{"compound": "Al₂O₃ on In₃GaZn₂O₈ (both amorphous)", "system": "Al atom (bonded to 4 O at 1.74 to 1.82 Å; 4.8 Å from the defect's centre; 0.3 Å into the amorphous In3GaZn2O8 from the interface) at an O vacancy with added NH (charge +3; spin moment 1 μB; 1.0 Å into the amorphous In3GaZn2O8 from the interface) in a stack", "method": "r²SCAN ΔSCF on HSE06 geometries", "remark": "atoms' shifts narrowly missed their lab check; one small model of the interface; the mean of any spin-split line; includes a wider rearrangement of the stack; atoms move off their sites; the frozen core made Al's shifts 12% off in test molecules; includes this model's interface dipole", "core-level Al 2p binding-energy shift (relative to the mean line inside the amorphous Al2O3 without the defect) [eV]": 0.14}
{"compound": "w-AlN", "system": "complex formed by B on the Al site and O on the N site, charge -1, atom: Al with 1 O at 1.83 Å and 3 N at 1.87 to 1.88 Å, 1.8 Å from the defect", "method": "PBEsol ΔSCF on r²SCAN geometries", "remark": "such values missed their lab check, which had only other elements", "core-level Al 2p binding-energy shift (relative to the perfect crystal) [eV]": -0.02}
{"compound": "cubic In₂O₃", "system": "complex formed by Al on the In site and N on the O site, charge +1, on the In site with 6 O at 2.13 to 2.23 Å, atom: Al with 1 N at 1.93 Å and 5 O at 1.94 to 2.01 Å, part of the defect", "method": "HSE06 ΔSCF on r²SCAN geometries", "remark": "such values missed their lab check, which had only other elements", "core-level Al 2p binding-energy shift (relative to Al on In's site at charge 0) [eV]": 0.27}
{"compound": "InGaZnO4", "space_group": "P2/m", "system": "Al on Ga's site next to a vacancy of O, Ga and Zn ordered in rows, charge +2, on the O site with 1 Ga at 1.94 Å and 3 In at 2.21 to 2.23 Å, atom: Al with 4 O at 1.73 to 1.81 Å, part of the defect", "method": "HSE06 ΔSCF on r²SCAN geometries", "remark": "such values missed their lab check, which had only other elements", "core-level Al 2p binding-energy shift (relative to Al on Ga's site at charge 0) [eV]": 0.39}